formula & system & theory & remark & energy to split into supported clusters of 3 and 2 atoms [eV] \\
\hline
5-atom Fe nanocluster on a single-layer 1T-HfS₂ nanosheet & lowest form found, unreacted with the surface & PBEsol & the same calculation in r2SCAN+rVV10 missed its lab check; rests on an intact structure that is metastable against reacting with the surface; a cluster reacted with the surface in this method; the flat form isn't level & -0.06 \\